Computed values

The initial uptake of RuO4 after the inhibitor methanesulfonic acid (100 Pa; a full layer wherever it stays) on bare Cu(111) against SiOCH (modelled by methylated amorphous SiO2 with 2.8 Si-CH3 and 1.4 OH per nm²) (precursor pressure of 10 Pa) was studied in transition-state theory on optB88-vdW//r2SCAN+rVV10 (no better than guessing on published processes) (remark: r2SCAN+rVV10 missed its lab check on sticking probabilities; first steps on ideal surfaces, not a film's selectivity; one patch of a glass that a learned potential made; the slab may have a lower form; this approach missed its lab check on selectivity; uptake on Cu(111) is rough; uptake on SiOCH may be too low), where its log10 of the uptake selectivity for Cu(111) over SiOCH (ratio of rates) at 150 °C equals -1.5.